[r2SCAN+U] rhombohedral Mo2 O6 Ti1 V1 (space group No. 146): avg. Bader vol. (Ti) = 7.0 Å3, avg. Bader vol. (V) = 9.4 Å3, avg. Bader vol. (Mo) = 12.4 Å3, avg. Bader vol. (O) = 11.9 Å3